DFT results

| Formula | Case | Functional | Remark | Result |
|---|---|---|---|---|
| self-trapped holes (a peroxide at charge +2) in amorphous InGaZnO4 (cooled at 270 K/ps) | on atoms within a few Å of an O site at the top of the valence band, originally bonded to Ga at 1.82 Å, Zn at 1.86 Å, In at 2.24 Å | HISS | a learned potential made the glass; not checked against measurements, and a related check on crystals missed; one site in one model | E$_{CBM}$ - E(0/+2) 2.32 eV; E(0/+2) - E$_{VBM}$ 1.18 eV |
| Ga$_2$O$_3$ in the amorphous phase | Ga atom (bonded to 4 O; 3.82 Å from the defect) at interstitial H (charge -1; as a hydroxyl; nearest metals Ga at 2.4 Å, Ga at 2.4 Å, Ga at 2.8 Å, Ga at 3.0 Å and Ga at 3.3 Å) | r²SCAN | not checked against measurements; a learned potential made the glass; metals trap two of the electrons, and in HSE06 such forms are almost never as stable as charge +1; includes a lasting rearrangement of the glass; without the cell's charged background, about 0.2 eV higher per unit of positive charge; with the core hole its sign may differ | initial-state gallium 1s core-electron binding energy minus its mean value in the film without defects 0.13 eV; initial-state ΔBE(Ga 1s) vs. the same atom without the defect -0.03 eV |
| c-boron arsenide | F$_\text{As}$ | HSE06 | - | no-phonon line energy for electron trapping by the defect in charge state +1 1.21 eV; reorganization energy for electron capture by the q = +1 defect 0.12 eV; average phonon energy for electron capture in charge state +1 60 meV; lower bound on the Huang–Rhys factor S for electron capture in charge state +1 2.0; classical ΔE$_b$ for nonradiative electron capture at charge +1 2.48 eV; E$_{em}$ (radiative e⁻ capture, initial charge +1) 1.09 eV |
| gas-phase reaction Rh(iPr-amd)3 → Rh(iPr-amd)2 + iPr-amd | iPr-amd: N,N'-diisopropylacetamidinato | a collision-limit estimate on PBE0-D3(BJ) | not checked against measurements | log10(k∞,max/s⁻¹) at 200 °C -4.9; log10(k∞,max/s⁻¹) at 300 °C 0.1; log10(k∞,max/s⁻¹) at 400 °C 3.5 |
| the reaction H2O* → OH* + H* on Si-terminated CoSi2(111) | - | optB88-vdW//rev-vdW-DF2 | not checked against measurements | reaction energy relative to isolated adsorbed species, without coadsorbate interactions -0.75 eV |
| gas-phase negative ion formation via e⁻ + SO$_2$Cl → SO$_2$⁻ + Cl | - | B2GP-PLYP-D3(BJ)//ωB97X-D3(BJ) | not checked against measurements | 0 K thermochemical threshold energy -0.78 eV |
| the gas-phase dissociative ionization e⁻ + CoMe(CO)4 → CoMe(CO)3 + CO⁺ + 2 e⁻ | - | r2SCAN-D4//ωB97X-D3(BJ) | not checked against measurements; a ground state's spin is unsure | 0 K thermochemical threshold energy 15.37 eV |
| gas-phase reaction [Zn(NCO)2]2 → 2 Zn(NCO)2 | - | ωB97M(2)//PBE0-D3(BJ) | not checked against measurements | Δ$_{diss}$H(298 K) 119.8 kJ mol⁻¹ |